crystal  space group  functional  result
Cd<sub>2</sub>Hg<sub>2</sub>SSe<sub>3</sub>  P3m1  PET-OMAD-S (machine-learned potential)  shear modulus (Hill average) 14.05 GPa; Young's modulus (Hill average) 38.69 GPa; elastic constant C11 71.34 GPa; elastic constant C12 45.26 GPa; elastic constant C13 38.65 GPa; elastic constant C33 82.21 GPa
gallium vanadate  F-43m  DFT-PBEsol  shear modulus (Hill average) 18.43 GPa; Young's modulus (Hill average) 51.92 GPa; elastic constant C11 109.2 GPa; elastic constant C12 87.22 GPa; elastic constant C44 26.04 GPa
Hf<sub>2</sub>CO  P4/mmm  MACE-MPA-0 (machine-learned potential)  shear modulus (Hill average) 127.9 GPa; Young's modulus (Hill average) 328.4 GPa; elastic constant C11 435.5 GPa; elastic constant C12 185.9 GPa; elastic constant C13 127.7 GPa; elastic constant C33 531.2 GPa
Mg<sub>3</sub>ZnSi<sub>4</sub>O<sub>12</sub>  C2  SevenNet-0 (machine-learned potential)  shear modulus (Hill average) 31.85 GPa; Young's modulus (Hill average) 86.46 GPa; highest zone-centre vibration of the computed cell 1072 cm⁻¹; energy of mixing from ZnSiO3 and MgSiO3 in the Ibam structure -1.209 meV/atom; Poisson's ratio (Hill average) 0.357; longitudinal speed of sound in a polycrystal 7.493 km/s
Y<sub>4</sub>Te<sub>3</sub>Se<sub>4</sub>  C2/m  DFT-PBEsol  shear modulus (Hill average) 24.86 GPa; Young's modulus (Hill average) 63.87 GPa; highest zone-centre vibration of the computed cell 206.7 cm⁻¹; Poisson's ratio (Hill average) 0.285; longitudinal speed of sound in a polycrystal 3.861 km/s; transverse speed of sound in a polycrystal 2.118 km/s
MoRh  P4/mmm  PET-OMAD-S (machine-learned potential)  shear modulus (Hill average) 141.9 GPa; Young's modulus (Hill average) 361.1 GPa; elastic constant C11 521.1 GPa; elastic constant C12 88.46 GPa; elastic constant C13 176.9 GPa; elastic constant C33 449.2 GPa
ReMoB2  Amm2  PET-OMat-S (machine-learned potential)  shear modulus (Hill average) 147.1 GPa; Young's modulus (Hill average) 382.4 GPa; Poisson's ratio (Hill average) 0.300; longitudinal speed of sound in a polycrystal 6.476 km/s; transverse speed of sound in a polycrystal 3.460 km/s; elastic Debye temperature 529.4 K
Nb2Pt  I4/mcm  SevenNet-0 (machine-learned potential)  shear modulus (Hill average) 30.16 GPa; Young's modulus (Hill average) 86.37 GPa; elastic constant C11 239.9 GPa; elastic constant C12 187.5 GPa; elastic constant C13 186.8 GPa; elastic constant C33 329.4 GPa